Calculated properties

r²SCAN+rVV10 gives CaCdSi [Cmcm] a density of states within about 0.4 eV of the Fermi level of 0.161 states/eV per atom.

DFT-PBEsol gives RbScTeSe [P1] a longitudinal speed of sound in a polycrystal of 3.725 km/s, a transverse speed of sound in a polycrystal of 2.151 km/s and an elastic Debye temperature of 229.4 K.

PBEsol+D3(BJ) gives Ga2AlP2Sb [I-4m2] a calculated smallest direct gap of 0.579 eV.

DFT-r2SCAN predicts that La3GaO [Pm-3m] (remark: without LO-TO splitting) has a top optical phonon of 366 cm-1.